Calculated properties

According to HSE06-D3(BJ)//r2SCAN+rVV10, the reaction SnCl2(g) → SnCl2* (addition to dangling bonds; the Sn atom bridges the two sites) at the two atoms of one dimer (bare Si and bare Si) on silicon (001)-2x1 passivated with hydrogen except at the sites involved (2.36 nm² cell) (remark: not checked against measurements; one of the step's bonds has already formed) has an adsorption energy prior to reaction (negative values indicate binding) of -1.59 eV.
According to r2SCAN+rVV10, the etch step (*O)3Si(OH) + HF(g) → (*O)2SiF(OH) + *OH (HF breaking the Si-O back bond, with a neighbouring group of the surface as the proton's relay) on α-cristobalite SiO2(101) with 4.9 single silanols per nm² (1.63 nm² cell) (remark: not checked against measurements) has a pre-reaction adsorption energy, negative for a bound state of -0.72 eV, a reaction energy from the separated reactants to the product of 0.16 eV and a reaction energy relative to the separated reactants, at the most favorable site found of -0.47 eV.
According to HSE06-D3(BJ)//r2SCAN+rVV10, the reaction NH3(g) → NH2* + H* (dissociative adsorption) at two neighbouring atoms of a step's edge (bare C and bare C) on stepped 4H-SiC(0001) surface with bilayer steps, H-terminated except at the reaction site (2.62 nm² cell) (remark: not checked against measurements) has an adsorption energy prior to reaction, negative for binding of -1.40 eV and a reaction energy relative to the separated reactants of -2.96 eV.
According to ωB97M-V//r2SCAN+rVV10, the reaction O-H* + Hf(OMe)4 → O-Hf(OMe)3* + MeOH (first ligand exchange) on hydroxylated HfO2 (monoclinic) (-111), 2.3 terminal + 2.3 bridging OH/nm^2 (1.31 nm² cell) (remark: not checked against measurements) has an adsorption energy prior to reaction, negative for binding of -4.28 eV, a reaction energy after desorption of the gaseous product, relative to the separated reactants of -2.71 eV, an E(separated products, best site found) − E(separated reactants) of -3.11 eV, an E_rxn with the gaseous product still adsorbed, relative to the separated reactants of -3.70 eV and an energy of desorption of the gaseous product of 1.00 eV.